DFT results

We ran HSE06 on Au₃Ag₂ [I4/mmm] and found that its calculated band gap is 0.00 eV.

We ran HSE06 on the (101) facet of RhCo₂ [P4/nmm] (10.0 Å film) and found that its calculated band gap is 0.00 eV.

When the (100) facet of TaFe₂Pt [I4̄m2] (5.6 Å film) is calculated with HSEsol, the calculated band gap is 0.00 eV.

When the (100) facet of Al₂BP₂As [I4̄m2] (5.5 Å film) is calculated with HSE06, the calculated band gap is 0.00 eV.

When In₂Te₃ [P1] is calculated with r2SCAN+D3(BJ) (remark: doubtful), the calculated band gap is 0.46 eV. Experiment gives In2Te3 (sphalerite, high-temperature, F-43m) a band gap of 1.0 eV (298 K, approximate).

We ran PBEsol on Bi₂Ti₂O₇ [C2/m] and found that its calculated band gap is 2.69 eV. In the lab, Bi2Ti2O7 (Fd-3m) shows a band gap of 3.0 eV.

When the (001) facet of Ni₈Sb [I4/mmm] (3.6 Å film) is calculated with PBEsol+SOC, the calculated band gap is 0.00 eV.

When a (100) film of CaMgSb2 (about 9 Å thick ({100} on the underlying tetragonal axes)) is calculated with HISS, the calculated band gap is 0.45 eV.